{"compound": "P21/c-phase ZrO2 with an uncompensated oxygen-vacancy concentration of 6.25% of oxygen sites", "system": "stress-free, Zr32O60 cell", "method": "HSE06", "remark": "not checked against measurements", "min(a_pc, b_pc, c_pc) [Å]": 5.143, "intermediate axis length of the pseudocubic unit cell [Å]": 5.192, "long-axis lattice parameter of the pseudocubic cell [Å]": 5.306}
{"compound": "the gas-phase ion-pair formation e⁻ + SiFCl2I → SiFClI⁺ + Cl⁻ + e⁻", "method": "ωB97M-V//ωB97X-D3(BJ)", "remark": "not checked against measurements", "thermodynamic threshold (T = 0 K) [eV]": 8.89}
{"compound": "reaction cyclo[C(CH3)(O)CHCHCHCH]* → (MeCp)* + O* on Rh(211)", "method": "optB88-vdW//rev-vdW-DF2", "remark": "the same calculation in rev-vdW-DF2 missed its lab check", "transition-state energy relative to the adsorbed reactant [eV]": 0.42}
{"compound": "gas-phase dissociative ionization e⁻ + SnMe(NH2)3 → Sn(NH2)3 + CH3⁺ + 2 e⁻", "method": "r2SCAN-D4//ωB97X-D3(BJ)", "remark": "not checked against measurements", "thermodynamic threshold (T = 0 K) [eV]": 12.56}
{"compound": "wurtzite Al0.67Sc0.33N(0001) capacitor with short-circuited Mo(110) electrodes", "system": "6 cation planes thick, ordered alloy with zigzag chains of the rarer cation, bcc Mo strained to fit the film, abrupt single-domain model", "method": "r2SCAN+rVV10", "remark": "not checked against measurements", "average out-of-plane polar cation–anion displacement in the bulk [Å]": 0.50}
{"compound": "amorphous InGaZnO4 of low density (5.24 g/cm³)", "system": "O atom (bonded to 2 Ga and 1 Zn; 2.81 Å from the defect) at interstitial H (charge -1; as H on metal; nearest metals Ga at 1.6 Å, Zn at 3.1 Å, Zn at 3.2 Å, Ga at 3.2 Å and Zn at 3.3 Å)", "method": "r²SCAN", "remark": "such values missed their lab check; a learned potential made the glass; usually not the lowest form at this charge", "C_Q (e²qQ/h) of ¹⁷O [MHz]": 5.66, "quadrupolar asymmetry": 0.23}
{"compound": "H atom loss from gaseous GeH2F2 to form GeHF2", "method": "B2GP-PLYP-D3(BJ)//ωB97X-D3(BJ)", "remark": "not checked against measurements", "dissociation energy at 0 K [eV]": 3.49}
{"compound": "near-interfacial V_O in Si0.75Ge0.25(001)/SiO2/HfO2 (Si0.75Ge0.25 pseudomorphic to Si)", "system": "0.7 Å into the amorphous SiO2 from interface 1, the upper (001) face of Si0.75Ge0.25 against SiO2, total charge +1, reaction: among the atoms of Si-H-Si, a step that breaks Si-H and forms Si-Si and O-H", "method": "HSE06", "remark": "one path at one site in one model; a more direct path may be much lower; the products have a lower arrangement; not checked against measurements", "back-reaction barrier, E_b,rev [eV]": 1.41}
{"compound": "(0001)-oriented α-Al2O3 with a hydroxylated surface (15.3 bridging OH sites/nm²)", "system": "band of the Al-O stretch of OH bonded to two Al (one mode per cell) at the reacting site after the step O-H* + MoF6 → O-MoF5* + HF, 1.4 nm² cell", "method": "PBEsol", "remark": "not checked against measurements; the product may have lower forms; less sure, as it couples to atoms that were held", "IR intensity per cell from the dynamic dipole normal to the surface [km/mol]": 0.7}
{"compound": "the gas-phase reaction SiMe3(tBu) → SiHMe3 + Me2C=CH2", "method": "PBE0-D3(BJ)", "remark": "not checked against measurements", "ΔH^‡(298 K), single step [kJ/mol]": 365.4, "entropy of activation at 298 K and 1 bar (one step) [J/(mol K)]": 9}
{"compound": "the aqueous cleavage of the Ge-H bond of GeH(GeH3)F-H (a cluster model of germanium) by water", "system": "3 further explicit waters, in pure water, associative path", "method": "r2SCAN-D4/SMD//B3LYP-D4", "remark": "this method missed its lab check", "Gibbs free energy of the reactant complex relative to the separated reactants at 25 °C [kJ/mol]": 19.9, "free energy ΔG of the reaction intermediate referenced to infinitely separated reactants (adduct, 25 °C) [kJ/mol]": 14.9, "ΔG(TS2) vs. separated reactants (Ge-H breaks, 4 H transfers, 25 °C) [kJ/mol]": 114.7, "free energy of the product complex with respect to the isolated reactants at 25 °C [kJ/mol]": -6.0}
{"compound": "clean (0001) facet of Ru", "system": "reaction Hf(NMe2)4 → Hf(NMe2)3* + NMe2* (Hf(NMe2)4 = tetrakis(dimethylamido)hafnium) at a full inhibitor layer of hexamethyldisilazane (bound by SiMe3(NHSiMe3) → Si2C6H18N* + ½ H2; 1.9 per nm²), 1.57 nm² cell, gas at 10 Pa", "method": "transition-state theory on optB88-vdW//r2SCAN+rVV10", "remark": "not checked against measurements; an unconfirmed saddle; the inhibitors move aside, over an unknown barrier; the product can fall back, so it assumes a further step that takes 1 s; with estimated vibrations", "log10 of the net turnover frequency in s⁻¹ at 150 °C, neglecting competing reactions": -19.1, "log10 of the net turnover frequency in s⁻¹ at 250 °C, neglecting competing reactions": -19.3, "log10 of the net turnover frequency in s⁻¹ at 350 °C, neglecting competing reactions": -19.4}
{"compound": "gas-phase dissociative electron attachment e⁻ + Al(OMe)2 → Al(OMe) + OCH3⁻", "method": "ωB97M-V//ωB97X-D3(BJ)", "remark": "not checked against measurements", "thermodynamic threshold (T = 0 K) [eV]": 1.01}
{"compound": "Pt(111) with adsorbed CH2C(O)CHC(CH)O", "method": "rev-vdW-DF2", "total net Bader charge summed over the adsorbate atoms [e]": -0.36, "Δφ on adsorption at 1.29 nm² per adsorbate [eV]": 0.00, "ω_max of the adsorbate (harmonic) [cm^-1]": 3088}
{"compound": "wz-Zn0.67Mg0.33O with a cation-site Ca concentration of 4.17%", "system": "stress-free, one quasi-random Zn30Mg16Ca2O48 cell", "method": "r2SCAN+rVV10", "remark": "not checked against measurements", "k_t² [%]": 15.6}
{"compound": "Li–Na pair (neutral atoms, isolated)", "system": "lowest electronic state found", "method": "scalar-relativistic r2SCAN", "energy of the next electron configuration found above the lowest at 0.25 Å separation [eV]": 0.40, "energy of the next electron configuration found above the lowest at 0.3 Å separation [eV]": 0.50, "energy of the next electron configuration found above the lowest at 0.35 Å separation [eV]": 0.49, "energy of the next electron configuration found above the lowest at 0.4 Å separation [eV]": 0.19, "energy of the next electron configuration found above the lowest at 0.45 Å separation [eV]": 0.40, "energy of the next electron configuration found above the lowest at 0.5 Å separation [eV]": 0.94}
{"compound": "amorphous SiO2 with 4.1 OH/nm²", "system": "MoO2Cl2 adsorbed on a full inhibitor layer of butanoic acid (bound by nPrCOOH + OH* → C4H7O2* + H2O; 3.4 per nm²), 1.45 nm² cell", "method": "r2SCAN+rVV10", "remark": "one patch of a glass that a learned potential made; the slab has a lower form", "smallest separation between an Mo atom of the molecule and an O atom of an inhibitor [Å]": 2.34, "vertical position of the precursor's Mo atom relative to the topmost non-hydrogen atom of the unperturbed layer, positive above [Å]": -1.9, "q_Bader of the adsorbed molecule [e]": -0.05}
{"compound": "beta-gallium oxide", "system": "Cu in an interstitial position, in the lowest form on its migration path", "method": "r²SCAN", "remark": "not checked against measurements", "lowest principal value of the elastic dipole tensor for q = +1, E_F = E_VBM (positive = expansive) [eV]": 9.3, "middle of the three eigenvalues of the elastic dipole P, charge state q = +1, Fermi level pinned at the VBM, P > 0 for expansion [eV]": 11.6, "largest principal value of the elastic dipole tensor in charge state +1 with the Fermi level at the VBM (positive for lattice expansion) [eV]": 16.2}
{"compound": "antipolar Pbca phase of Hf0.5Zr0.5O2 with Y substituted on 6.25% of the cation sites and 1.56% of the O sites vacant for charge compensation", "system": "clamped to the polar phase's (001) plane at 0% biaxial strain, in its own lowest orientation, one quasi-random Hf15Zr15Y2O63 cell", "method": "HSE06 on r2SCAN+rVV10 geometries", "remark": "not checked against measurements", "HOMO energy relative to the polar Pca2_1 film, anion-aligned [eV]": -0.09, "conduction-band-minimum shift from the polar Pca21 film's value, anion-aligned [eV]": 0.03}
{"compound": "gaseous Cu(CNMe)", "system": "name: (methyl isocyanide)copper", "method": "binary-encounter-Bethe (BEB) theory on Hartree-Fock orbitals with an ωB97M-V threshold", "remark": "not checked against measurements; Hartree-Fock's electronic state may differ from DFT's", "total ionization cross section at an incident electron energy of 8 eV [Å²]": 1.39, "total ionization cross section at an incident electron energy of 10 eV [Å²]": 2.16, "total ionization cross section at an incident electron energy of 12 eV [Å²]": 2.69, "total ionization cross section at an incident electron energy of 15 eV [Å²]": 3.47, "total ionization cross section at an incident electron energy of 20 eV [Å²]": 4.88, "total ionization cross section at an incident electron energy of 30 eV [Å²]": 7.13}
{"compound": "third transition state for Si–N bond breaking in silicon nitride wet etching by aqueous HF (cluster model Si(OH)3-N(SiH3)2)", "system": "3 further explicit waters, etchant at 1 mol/L, associative path; at this point: Si-N breaks", "method": "ωB97M-V/SMD//B3LYP-D4", "Si(central)–N(leaving) Wiberg index": 0.22, "charge of the central Si in Knizia's intrinsic atomic orbital scheme [e]": 1.93, "leaving-nitrogen IAO charge [e]": -1.13}
{"compound": "diamond cubic Si", "space_group": "Fd-3m", "system": "Co on Si's site, charge 0, spin 1/2, about C3v symmetry, nucleus: Si with 1 Co at 2.33 Å and 3 Si at 2.34 to 2.38 Å, 2.33 Å from the atom with the most spin, mean of 3 alike", "method": "PBEsol on HSE06 geometries", "remark": "not fully relaxed; another electronic state than HSE06's; may be spin-contaminated; the isotropic part lacks core polarization", "isotropic part of the ²⁹Si hyperfine tensor [MHz]": 8.24, "anisotropic part b of the silicon-29 hyperfine interaction (where A∥ = a + 2b) [MHz]": -1.03}
{"compound": "4H-SiC", "space_group": "P63mc", "system": "Se on C's site, 4H polytype, hexagonal (h) C site, charge +2, no free-carrier scattering, 1e20 defects/cm³, averaged over directions", "method": "HSE06 (partly with r2SCAN force constants) + T-matrix and Boltzmann transport", "remark": "the same calculation in r2SCAN missed its lab check on dopants that give free carriers; the defect's scattering is probably a little low", "lattice thermal conductivity κ_L at 200 K [W/(m K)]": 299, "lattice thermal conductivity κ_L at 400 K [W/(m K)]": 138, "lattice thermal conductivity κ_L at 600 K [W/(m K)]": 95.0}
{"compound": "gas-phase ion-pair formation e⁻ + Rh(hfac)(CO)2 → Rh(CO)2⁺ + hfac⁻ + e⁻", "system": "hfac: hexafluoroacetylacetonato", "method": "ωB97M-V//ωB97X-D3(BJ)", "remark": "not checked against measurements; a ground state's spin is unsure", "thermodynamic threshold (T = 0 K) [eV]": 8.04}